ZnNi3O4 (R-3m, No. 166) (-1% (0001) biaxial strain) was studied in vdW-DF, where its magnetic moment equals 0.00 μB/atom.
Fe13Co3 (P4/mmm, No. 123) was studied in WC, where its magnetic moment equals 2.28 μB/atom.
Within rev-vdW-DF2, Ge2Mn2O5 (P-3m1, No. 164) is found to have a magnetic moment of 0.63 μB/atom.
CuFePO4 (Pnma, No. 62) was studied in PBE+U, where its magnetic moment equals 0.57 μB/atom.
LiYFe (Pnma, No. 62) was studied in PBE, where its magnetic moment equals 0.55 μB/atom.
Within PBE+U, SrGd2FeS5 (I4/mcm) is found to have a magnetic moment of 2.00 μB/atom.
γ-cobalt orthosilicate (-3% (001) biaxial strain) was studied in PBE, where its magnetic moment equals 0.86 μB/atom.
Within HSE06, MgRuO3 (R-3, No. 148) (remark: doubtful: the run may have ended in a false, metastable or unconverged electronic or spin state) is found to have a magnetic moment of 0.00 μB/atom.
Within PBE, Ni-diopside (CaNiSi2O6) (ε_[001] = +2%, uniaxial) is found to have a magnetic moment of 0.20 μB/atom.
Within PBEsol, Eu2GaAl3 (R-3m, No. 166) (-1.5% (0001) biaxial strain) is found to have a magnetic moment of 2.32 μB/atom.
ErNb (P-6m2) was studied in r2SCAN+D3(BJ), where its magnetic moment equals 1.41 μB/atom.
Within PBE, WMnZnAl9 (P-6m2, No. 187) is found to have a magnetic moment of 0.11 μB/atom.
A sheet of HfVS4 was studied in PBE, where its magnetic moment equals 0.17 μB/atom.
Within optB86b-vdW, Na4MnSiF12 (R-3m, No. 166) is found to have a magnetic moment of 0.17 μB/atom.
A sheet of MnFeBr4 (+4% uniaxial strain in its plane, at right angles to a shortest lattice vector, other dimensions held) was studied in PBEsol, where its magnetic moment equals 1.50 μB/atom.
Within rSCAN, RhNiCu (I4mm, No. 107) (-1% (001) biaxial strain) is found to have a magnetic moment of 0.53 μB/atom.
Within PBE, VWO5 (I4mm, No. 107) (lattice parameters set to HfWO5 values) is found to have a magnetic moment of 0.14 μB/atom.
Within PBE, OsCoSi4 (Cmce, No. 64) is found to have a magnetic moment of 0.00 μB/atom.
Ba2NiMoSe6 (Fm-3m) was studied in PBE, where its magnetic moment equals 0.10 μB/atom.
CoCu (P63/mmc, No. 194) was studied in LDA, where its magnetic moment equals 0.75 μB/atom.
Within PBEsol, Sr2ZrMnO6 (P4/mmm, No. 123) is found to have a magnetic moment of 0.30 μB/atom.
Within MS2, CuVOTe (P4/nmm, No. 129) is found to have a magnetic moment of 0.51 μB/atom.
A sheet of WV2MoO10 (biaxial strain ε∥ = +0.5%) was studied in PBE, where its magnetic moment equals 0.14 μB/atom.
Within HSE06, Y2NiCoO6 (P-6m2) (remark: not the ground state) is found to have a magnetic moment of 0.30 μB/atom.